rhombohedral Ga2O3(0001)/hexagonal MoS2(0001) heterointerface by r2SCAN+rVV10 with HSE06 band edges => valence band discontinuity ΔEv (positive if higher in Ga2O3) -1.21 eV, conduction band discontinuity ΔEc (positive if higher in Ga2O3) 1.98 eV